trigonal Rb2NaIrCl6 (11-20) in P-3m1, 14.0 Å thick by r²SCAN → ionization energy 5.65 eV
TmSeO3Cl in Pnma, (010) surface, 6.9 Å film by r²SCAN → ionization energy 7.52 eV
orthorhombic ordered Sn0.5Ge0.5O2 (100) in Pmmm, 7.6 Å thick by LDA → ionization energy 6.61 eV
Lu2ZrO5 in Cmcm, (001) surface, 10.7 Å film by PBEsol → ionization energy 4.59 eV
K2CdGeSe4, slab cut parallel to the (100) plane, with a thickness of about 8 Å, orientation given in the ordered crystal's own axes by HSE06 → ionization energy 6.05 eV
monoclinic Sc2Ga3AlN6 (100) in C2/m, 13.6 Å thick by mBEEF → ionization energy 4.42 eV
monoclinic Ba2MgAl2As4 (010) in C2/m, 4.0 Å thick by HSE06 → ionization energy 3.95 eV
triclinic ZnPS3 in P-1, 2D sheet, 1 layer thick by r2SCAN+D3(BJ) → ionization energy 6.69 eV